amorphous InGaZnO4 generated with a cooling rate of 270 K/ps, O atom (bonded to 1 In, 1 Ga and 2 Zn; 3.23 Å from the defect) at an O vacancy holding two H (charge +2; as one H on metal and a hydroxyl; the missing O was bonded to 1 In, 1 Ga and 2 Zn; nearest metals Ga at 1.8 Å, Zn at 2.1 Å, In at 2.3 Å, Zn at 2.5 Å and Zn at 3.3 Å); HSE06 on r2SCAN geometries (remark: such values missed their lab check; a learned potential made the glass; the sign means little, as η is near 1); C_Q(¹⁷O): -3.02 MHz
amorphous In-Ga-O with In:Ga = 1:2, O atom (bonded to 1 In and 2 Ga at 1.84 to 2.17 Å) (the lower in coupling of 2 such), quenched, defect-free, sample ID 1; HSE06 on r2SCAN geometries (remark: such values missed their lab check; a learned potential made the glass); C_Q(¹⁷O): -5.82 MHz
amorphous indium gallium zinc oxide with an atomic ratio of In:Ga:Zn = 1:1:2, O atom (bonded to 2 In, 1 Ga and 1 Zn at 2.01 to 2.37 Å), quenched, defect-free, sample ID 3; LAK on r2SCAN geometries (remark: such values missed their lab check; a learned potential made the glass); C_Q(¹⁷O): 3.70 MHz
amorphous indium gallium zinc oxide with an atomic ratio of In:Ga:Zn = 2:1:1, O atom (bonded to 2 In and 2 Ga; 3.24 Å from the defect) at interstitial H (charge -1; as a hydroxyl; nearest metals In at 2.8 Å, In at 2.8 Å, In at 2.9 Å, In at 3.0 Å and In at 3.1 Å); HSE06 on r2SCAN geometries (remark: such values missed their lab check; a learned potential made the glass; it may ionize in a larger cell; metals trap two of the electrons, and in HSE06 such forms are almost never as stable as charge +1; includes a lasting rearrangement of the glass); C_Q(¹⁷O): 4.37 MHz
Ga2O3 with an amorphous structure, O atom (bonded to 3 Ga at 1.83 to 2.01 Å), quenched, defect-free, sample ID 3; HSE06 on r2SCAN geometries (remark: such values missed their lab check; a learned potential made the glass); C_Q(¹⁷O): 6.10 MHz